Simulation summary

Tl3La3ZrS8 (R-3m); r²SCAN+rVV10; electron band mass 0.90 m_0
MoO₅V (P4/n); r²SCAN+U+rVV10; electron band mass 1.80 m_0
Pt(NH₃)₂(OH)Cl·H₂O (P2₁/c); r²SCAN+rVV10; electron band mass 3.70 m_0
C₁₀H₉BrCuNS (P1̄); r²SCAN+rVV10; electron band mass 9.30 m_0
CsBiMgSe3 (P21/m); r²SCAN+rVV10; electron band mass 0.43 m_0
Sr3Hf2O7 (Ccce); r²SCAN; electron band mass 0.79 m_0
C10H15Br2N3Zn (P-1); r²SCAN+rVV10; electron band mass 4.50 m_0
C₁₀H₁₂Br₂O₂ (P1̄); r²SCAN+rVV10; electron band mass 2.10 m_0